Computed values

Task: estimate the r2SCAN result for orthorhombic Mn$_2$B (Fddd).
Answer: rigidity modulus 181 GPa and Young's modulus 428 GPa

Q: What does r2SCAN give for cubic Sc$_2$OsAu (Fm-3m)?
A: The rigidity modulus is 43 GPa and the Young's modulus is 119 GPa.